Task: estimate the RPBE//rev-vdW-DF2 result for the loss of one H atom from adsorbed CH3CH(CH3)OH to the Rh(111) surface, leaving CH3CH(CH3)O* and H*, at a CO precoverage of 9.9 per nm² (1.01 nm² cell) (remark: the reactant is unbound in this method, so this means little).
Answer: activation barrier from the adsorbed reactant 1.69 eV

Task: estimate the rev-vdW-DF2 result for the reaction Mo((CH3)3CN)2(N(CH3)2)2* → Mo((CH3)3CN)2(CH3NCH2)(N(CH3)2)* + H* on Mo(111) (remark: this method missed its lab check).
Answer: activation barrier from the adsorbed reactant 0.12 eV and energy of the transition state relative to the gas-phase reactant -4.65 eV

Q: What does optB88-vdW//rev-vdW-DF2 give for the surface reaction Al(N(CH3)2)(CH3)(ads) → Al(N(CH3)2)(ads) + CH3(ads) on the Al termination of Al3Ti(110) (remark: the same calculation in rev-vdW-DF2 missed its lab check)?
A: The activation barrier from the adsorbed reactant is 1.23 eV.

Task: estimate the r2SCAN+rVV10//rev-vdW-DF2 result for the reaction CHCHCHCHCHCH(a) → CHCHCHCHCHC(a) + H(a) on Al-terminated γ-TiAl(110) (remark: the same calculation in rev-vdW-DF2 missed its lab check; the slab's lower magnetic state isn't used).
Answer: activation barrier from the adsorbed reactant 0.57 eV

Task: estimate the optB88-vdW//rev-vdW-DF2 result for CH3CH(CH3)CH(CH3)CH3(ads) → CH3CH(CH3)C(CH3)CH3(ads) + H(ads) on the Ru(0001) surface (remark: the same calculation in rev-vdW-DF2 missed its lab check).
Answer: activation barrier from the adsorbed reactant 0.98 eV and energy of the transition state relative to the gas-phase reactant 0.17 eV

Task: estimate the r2SCAN+rVV10//rev-vdW-DF2 result for the reaction CH3CHCH* → CH3CCH* + H* on Co/Si-terminated CoSi(100) (remark: the same calculation in rev-vdW-DF2 missed its lab check; a much lower path may exist; the slab's lower magnetic state isn't used).
Answer: activation barrier from the adsorbed reactant 1.30 eV

Task: estimate the optB88-vdW//rev-vdW-DF2 result for H atom transfer from adsorbed CHNH to the Si-terminated NiSi2(111) surface, leaving CNH* (remark: the same calculation in rev-vdW-DF2 missed its lab check).
Answer: activation barrier from the adsorbed reactant 1.10 eV

Q: What does RPBE//rev-vdW-DF2 give for SiCl3CH2CHCH2(ads) → CH2CHCH2(ads) + SiCl3(ads) on CoSi2(111) with Si termination (remark: the reactant is unbound in this method, so this means little)?
A: The activation barrier from the adsorbed reactant is 1.53 eV.

Q: What does RPBE//rev-vdW-DF2 give for the reaction SiHOC(CH3)(CHC(CH3)(O))* → acac* + SiH* on Ni/Si-terminated NiSi(111) (acac: acetylacetonate)?
A: The activation barrier from the adsorbed reactant is 0.52 eV.

Q: What does rev-vdW-DF2 give for CH3O(a) → HCHO(a) + H(a) on the Si-terminated (112) face of the tetragonal polymorph of MoSi2 (remark: this method missed its lab check)?
A: The activation barrier from the adsorbed reactant is 1.75 eV.

Task: estimate the rev-vdW-DF2 result for the reaction Hacac* → acac* + H* on Al/Rh-terminated RhAl(110) (Hacac: acetylacetone (enol), acac: acetylacetonate) (remark: this method missed its lab check).
Answer: activation barrier from the adsorbed reactant 0.37 eV and energy of the transition state relative to the gas-phase reactant -0.83 eV

Task: estimate the RPBE//rev-vdW-DF2 result for Cl atom transfer from adsorbed TaCl2 to the Si-terminated TaSi2(10-12) surface, leaving TaCl*.
Answer: activation barrier from the adsorbed reactant 0.05 eV